Simulation summary

## Sc₃ZrSb₄ (Cmmm)
r2SCAN+rVV10 results
absorption of a small sphere in water (400 to 700 nm): 13 μm²/μm³
absorption of a small sphere in water (700 to 1350 nm): 6.1 μm²/μm³

## V2S9 (C2/c)
r2SCAN+rVV10 results
net moment: 0.0 μB/atom

## BaIrGeBi (P4/nmm)
r2SCAN+rVV10 results
mean Bader basin volume (Ba): 28.1 Å³
mean Bader basin volume (Ir): 22.4 Å³
mean Bader basin volume (Ge): 22.2 Å³
mean Bader basin volume (Bi): 36.9 Å³

## Zr2Mo (Fd-3m)
r2SCAN results
reflectance (450 nm): 61 %
reflectance (550 nm): 63 %
reflectance (633 nm): 66 %
reflectance (650 nm): 67 %